Calculated properties

PBE predicts that Li2AuCl3 [#164] (using the In2AuCl3 cell parameters) has a calculated band-gap energy of 1.21 eV.

PBE predicts that CdMgSSe [#156] (+1.5% uniaxial deformation along [1-100]) has a calculated band-gap energy of 1.16 eV.